Simulation summary

crystal, space group, case, experiment, theory, result
Ba1 Ga1 Li1 P2, C2/m, "(1 0 0) facet, 21.6 Å thick film", -, hybrid DFT (HSE06), E_surf 0.91 J/m2
cadmium selenide (CdSe), R3m, "neutral v_Se center (site 3 of 3), supercell size: 42 atoms", "undoped CdSe (hexagonal, P63mc): band gap = 1.74 eV", DFT-PBEsol, calculated largest Eg near the Fermi energy 1.186 eV; calculated energy separation between the highest filled and lowest empty states 1.186 eV